Computed values

## ordered GaSe0.25S0.75 (P3m1, no. 156), +1.5% biaxial strain in the (0001) plane, other dimensions held
PBE+D3(BJ) results
mean distance to the nearest neighbour: 2.403 Å
shortest distance from S to its first shell of neighbours: 2.382 Å
longest distance from S to its first shell of neighbours: 2.385 Å